Q: What does r2SCAN+rVV10 give for InMe3 adsorbed on bare monoclinic HfO2(001) (molecular adsorption, coverage 0.95 nm⁻²) (remark: the surface is metastable, as it has a lower form)?
A: The closest bonding distance of adsorbate C to surface Hf is 2.38 angstrom, the closest bonding distance of adsorbate In to surface O is 2.14 angstrom, the largest change in In–C bond distance upon adsorption is 0.307 angstrom and the largest change in C–H bond distance upon adsorption is 0.014 angstrom.

Task: estimate the rev-vdW-DF2 result for adsorbed HCHO on Hf/N-terminated HfN(100) (remark: the program warned about an electronic state).
Answer: shortest interfacial C–Hf bond, adsorbate C to surface Hf 2.36 angstrom, shortest interfacial O–Hf bond, adsorbate O to surface Hf 1.96 angstrom, C–H bond length in the adsorbate 1.11 angstrom and C–O bond length in the adsorbate 1.46 angstrom